formula & symmetry & system & method & remark & highest phonon wavenumber at q = 0 (without LO–TO splitting) [1/cm] \\
\hline
YScN$_2$ & #59 & +1.5% (001) biaxial strain, out-of-plane dimension fixed & r2SCAN & without LO-TO splitting & 575 \\
Na$_2$CdSiSeTe$_3$ & #8 & - & PBEsol & without LO-TO splitting & 404 \\